Simulation summary

RPBE run on Al diffusion along the Σ7 (111) twist grain boundary in fcc Cu (remark: the same calculation in r2SCAN missed its lab check) finished: energy of the substitutional Al above the most stable state of Al there = 0.00 eV, energy of the pair of substitutional Al and a vacancy on Cu sites above the most stable state of Al there = 0.54 eV
DFT (r2SCAN) run on Al diffusion along the Σ5 (001) twist grain boundary in bcc Mo (remark: this method missed its lab check) finished: energy of the substitutional Al above the most stable state of Al there = 0.00 eV, energy of the pair of substitutional Al and a vacancy on Mo sites above the most stable state of Al there = 1.37 eV, energy of the Al interstitial or interstitialcy above the most stable state of Al there = 1.47 eV